H adsorbed on clean Si(111)-2×2 (adatom and rest-atom structure), 15.6 atoms/nm², reaction 1/2 H2(g) → H(surface), 1.53 nm^2 surface supercell / rev-vdW-DF2//r²SCAN+rVV10 (remark: r2SCAN+rVV10 missed its lab check on metals; a rebuilt layer, which a real surface needn't reach) / mean reaction energy between zero coverage and this coverage: -0.44 eV / average ΔE of reaction over the coverage range from 11.7 per nm² to the present coverage: 0.14 eV
initially bare amorphous HfO2, after replacing 2.5 O per nm² by 2 F each, reaction O(surface) + F2(g) → 2 F(surface) + 1/2 O2(g), 1.20 nm² cell / rev-vdW-DF2//r²SCAN+rVV10 (remark: not checked against measurements; a rebuilt layer, which a real surface needn't reach; one patch of a glass that a learned potential made) / mean reaction energy between zero coverage and this coverage: -5.22 eV
AlN(10-10), with one OH on each top Al and one H on each top N, after replacing 2.2 OH per nm² by Cl, reaction OH(surface) + HCl(g) → Cl(surface) + H2O(g), 0.93 nm^2 surface supercell / rev-vdW-DF2//r²SCAN+rVV10 (remark: not checked against measurements; the starting surface has a lower form) / mean reaction energy between zero coverage and this coverage: -0.14 eV / average ΔE of reaction over the coverage range from 1.1 per nm² to the present coverage: -0.12 eV
initially bare Cu(111), after adsorbing 4.6 S per nm², reaction 1/2 S2(g) → S(surface), 0.66 nm² cell / RPBE//r²SCAN+rVV10 (remark: r2SCAN+rVV10 missed its lab check) / mean reaction energy between zero coverage and this coverage: -1.47 eV / average ΔE of reaction over the coverage range from 1.5 per nm² to the present coverage: -1.47 eV
α-cristobalite SiO$_{2}$(101) precovered with 4.9 F/nm², with a further 2.5 HF/nm² adsorbed, reaction HF(g) → HF(surface, split or whole), 1.63 nm^2 surface supercell / RPBE//r²SCAN+rVV10 (remark: not checked against measurements; a rebuilt layer, which a real surface needn't reach) / mean reaction energy between zero coverage and this coverage: -0.11 eV / average ΔE of reaction over the coverage range from 1.2 per nm² to the present coverage: -0.06 eV
initially clean wurtzite ZnO(10$\bar{1}$0) surface after adsorption of 0.7 HCl molecules per nm², reaction HCl(g) → HCl(surface, split or whole), 1.34 nm^2 surface supercell / RPBE//r²SCAN+rVV10 (remark: not checked against measurements) / mean reaction energy between zero coverage and this coverage: -1.63 eV
Cl/Si$_{0.5}$Ge$_{0.5}$(100)-(2×1) (one Cl per dimer atom) + 0.8 O(ads) per nm², reaction O(g) → O(surface), 1.23 nm^2 surface supercell / rev-vdW-DF2//r²SCAN+rVV10 (remark: r2SCAN+rVV10 missed its lab check on metals; a rebuilt layer, which a real surface needn't reach; one random arrangement of the alloy) / mean reaction energy between zero coverage and this coverage: -6.59 eV